r2SCAN run on KBaPO4 (Pnma), (001) surface, ending in Ba over 2 O, from the bulk band edges finished: E_vac − E_VBM = 4.68 eV
r²SCAN+rVV10 run on ordered Hg₀.₅Cd₀.₅Se (I4̄2d), (101)-oriented surface, terminated by a half layer of Se over Hg, Se and Cd, from the bulk band edges finished: E_vac − E_VBM = 5.93 eV
r²SCAN+rVV10 run on BaAl₂Se₄ (Cccm), (001)-oriented surface, terminated by a half layer of Ba over Se, from the bulk band edges finished: E_vac − E_VBM = 4.45 eV
r²SCAN+rVV10 run on InGaAs2 (I-42d), (101) surface, ending in half a plane of As over Ga, from the bulk band edges finished: E_vac − E_VBM = 4.79 eV
r2SCAN run on La₁₁Y₅O₂₄ (C2), (001)-oriented surface, terminated by LaO₂ over Y₂O₂, LaO₂ and LaO₂, from the bulk band edges finished: E_vac − E_VBM = 4.74 eV
r²SCAN+U run on MnHfO3 (R-3), (0001) surface, ending in Mn over 3 O, from the bulk band edges finished: E_vac − E_VBM = 4.88 eV
r2SCAN run on Sm3FeAlS7 (P63), (10-10) surface, ending in half a plane of Fe over 2 S, from the bulk band edges (remark: 4f levels left out) finished: E_vac − E_VBM = 5.07 eV
r²SCAN+rVV10 run on AgIn₃P₂Se₂ (P4̄m2), (114)-oriented surface, terminated by AgIn₃P₂Se₂ over AgIn₃P₂Se₂, from the bulk band edges finished: E_vac − E_VBM = 5.30 eV
HSE06 run on germanium disulfide (GeS₂) (I4̄2d), (101)-oriented surface, terminated by a half layer of S over S and Ge, from the bulk band edges finished: E_vac − E_VBM = 7.08 eV
HSE06 run on YRhO₃ (Pnma), (010)-oriented surface, terminated by a half layer of Rh over O, from the bulk band edges finished: E_vac − E_VBM = 6.94 eV
HSE06 run on ordered Hg₀.₂₅Cd₀.₇₅Te (I4̄2m), (110)-oriented surface, terminated by HgCdTe₂ over Cd₂Te₂, from the bulk band edges finished: E_vac − E_VBM = 5.65 eV
r2SCAN run on BaSr2AlO4F (I4/mcm), (100) surface, ending in Sr over 2 O, from the bulk band edges finished: E_vac − E_VBM = 4.16 eV
r²SCAN+rVV10 run on Ag2SnTe3 (Cmc21), (110) surface, ending in AgSnTe2 over Ag2Te2, from the bulk band edges finished: E_vac − E_VBM = 5.02 eV
HSE06 run on Mg₂CdTe₃ (Cc), (331̄)-oriented surface, terminated by Mg₂CdTe₃ over Mg₂CdTe₃, from the bulk band edges finished: E_vac − E_VBM = 6.17 eV
r²SCAN+rVV10 run on Ag₂SnTe₂Se (Cmc2₁), (100)-oriented surface, terminated by Te over Ag, from the bulk band edges finished: E_vac − E_VBM = 5.05 eV
r2SCAN run on TlAgSe (Pnma), (100)-oriented surface, terminated by a half layer of Tl over AgSe, AgSe and 2 Tl, from the bulk band edges finished: E_vac − E_VBM = 4.13 eV
r²SCAN+U run on apatite-type Ba₅Mn₃O₁₂F, (0001)-oriented surface, terminated by a half layer of Ba over 3 O, from the bulk band edges finished: E_vac − E_VBM = 4.36 eV
HSE06 run on K₃La(AsO₄)₂ (P2₁), (101̄)-oriented surface, terminated by O over KO₂, from the bulk band edges finished: E_vac − E_VBM = 6.95 eV
r2SCAN run on Mg₅CdO₆ (C2/m), (111)-oriented surface, terminated by Mg₂O over O, from the bulk band edges finished: E_vac − E_VBM = 4.99 eV
r²SCAN+rVV10 run on C6H4Cl3CsN2O3 (P21/m), (010) surface, ending in O over H, from the bulk band edges finished: E_vac − E_VBM = 5.89 eV
r2SCAN run on Na₂S₂O₆·2H₂O (Pnma), (011)-oriented surface, terminated by O over O and Na, from the bulk band edges finished: E_vac − E_VBM = 7.65 eV
HSE06 run on ordered BaZr₀.₇₅Ti₀.₂₅O₃ (P4/mmm), (001)-oriented surface, terminated by ZrO₂ over BaO, ZrO₂, BaO and ZrO₂, from the bulk band edges finished: E_vac − E_VBM = 6.23 eV
HSE06 run on B₂SeS₂ (I4₁md), (110)-oriented surface, terminated by BS over Se, from the bulk band edges finished: E_vac − E_VBM = 6.02 eV
r2SCAN run on yttrium oxyfluoride (YOF) (P2₁/c), (111)-oriented surface, terminated by F over O, from the bulk band edges finished: E_vac − E_VBM = 6.61 eV
r²SCAN+rVV10 run on Zn₃Te₂Se (Cc), (010)-oriented surface, terminated by Zn₂TeSe over Zn₂TeSe, from the bulk band edges finished: E_vac − E_VBM = 5.51 eV
HSE06 run on Bi2B8O15 (P-1), (100) surface, ending in BiB2O7 over BO, from the bulk band edges finished: E_vac − E_VBM = 7.70 eV
HSE06 run on La2CoFeO6 (R-3), (10-11) surface, ending in half a plane of Co over O, from the bulk band edges finished: E_vac − E_VBM = 5.07 eV
r²SCAN+U run on BiCr₃(BO₃)₄ (R32), (011̄2)-oriented surface, terminated by O over BiBO (out of BiCrB₂O₂) and O, from the bulk band edges finished: E_vac − E_VBM = 5.43 eV
r2SCAN run on Zn4P6ON12 (I-43m), (100) surface, ending in half a plane of P over 2 Zn, from the bulk band edges finished: E_vac − E_VBM = 6.75 eV
HSE06 run on SrGeO3 (Pm-3m), (110) surface, ending in half a plane of O over SrGeO, from the bulk band edges finished: E_vac − E_VBM = 8.13 eV
r2SCAN run on Ca2RuO4 (Pbca), (100) surface, ending in O over O and Ca2Ru, from the bulk band edges finished: E_vac − E_VBM = 4.14 eV
r2SCAN run on AgV3O8 (P21/m), (100) surface, ending in O over O and VO, from the bulk band edges finished: E_vac − E_VBM = 7.10 eV